DFT results

α-cristobalite SiO2(101) with 4.9 OCH3 per nm², recoil ejection of H from the surface, kick along the outward normal to the H atom, which has 1 H-C bond to the surface and is outermost, 1.63 nm² cell at 0 K, one trajectory after a recoil of 4.96 eV / r2SCAN molecular dynamics / local magnetic moment in the atomic spheres of the H at 1.88 fs: 0.00 μB / local magnetic moment in the atomic spheres of the H at 4.51 fs: 0.23 μB / local magnetic moment in the atomic spheres of the H at 8.66 fs: 0.33 μB / local magnetic moment in the atomic spheres of the H at 14.52 fs: 0.35 μB / local magnetic moment in the atomic spheres of the H at 21.93 fs: 0.37 μB
H/Cu(111) at a coverage of 4.6 atoms/nm², recoil ejection of H from the surface, kick along the outward normal to the H atom, which has 3 H-Cu bonds to the surface and is outermost, 0.66 nm² cell at 0 K, one trajectory after a recoil of 2.782 eV / r2SCAN molecular dynamics / local magnetic moment in the atomic spheres of the H at 2.41 fs: 0.00 μB / local magnetic moment in the atomic spheres of the H at 5.31 fs: 0.00 μB / local magnetic moment in the atomic spheres of the H at 9.61 fs: 0.28 μB / local magnetic moment in the atomic spheres of the H at 15.12 fs: 0.34 μB